Task: estimate the r2SCAN meta-GGA result for CuMoO3F2 in P21/m.
Answer: net magnetization 0.00 μB/atom

Task: estimate the r2SCAN+U result for Ba3CrSb2O9 in P-3m1.
Answer: net magnetization 0.24 μB/atom

Q: What does r2SCAN meta-GGA give for intermetallic Ti5InGa3 in P63/mcm?
A: The net magnetization is 0.00 μB/atom.

Q: What does r2SCAN meta-GGA give for intermetallic Fe7Ir in P4/mmm?
A: The net magnetization is 2.48 μB/atom.

Q: What does r2SCAN+rVV10 give for rubidium tantalum chloride (Rb2TaCl6) in I4/mmm?
A: The net magnetization is 0.00 μB/atom.

Task: estimate the r2SCAN+U result for strontium chromium oxide (SrCr10O15) in Cmce.
Answer: net magnetization 0.00 μB/atom

Q: What does r2SCAN meta-GGA give for intermetallic K6AgSn2 in R-3m?
A: The net magnetization is 0.10 μB/atom.

Task: estimate the r2SCAN+rVV10 result for SrLa2P in R-3m.
Answer: net magnetization 0.00 μB/atom

Q: What does r2SCAN+U+rVV10 give for Ni2I3Br in C2/m?
A: The net magnetization is 0.00 μB/atom.

Q: What does r2SCAN meta-GGA give for Bi4NiS7 in C2/m?
A: The net magnetization is 0.00 μB/atom.

Task: estimate the r2SCAN meta-GGA result for Li4Sc3PaS8 in R-3m.
Answer: net magnetization 0.00 μB/atom

Task: estimate the r2SCAN+U+rVV10 result for indium chromium vanadium chloride (InCrVCl6) in P312.
Answer: net magnetization 0.67 μB/atom

Q: What does r2SCAN meta-GGA give for lithium rhodium osmium oxide (Li2RhOsO6) in R3?
A: The net magnetization is 0.07 μB/atom.

Task: estimate the r2SCAN meta-GGA result for intermetallic LiCeCd6 in P4/mmm.
Answer: net magnetization 0.00 μB/atom

Q: What does r2SCAN+rVV10 give for lanthanum cerium selenide (LaCe3Se4) in Cmmm?
A: The net magnetization is 0.00 μB/atom.

Task: estimate the r2SCAN meta-GGA result for potassium sodium plutonium oxide (K3NaPu2O9) in P-3m1.
Answer: net magnetization 0.00 μB/atom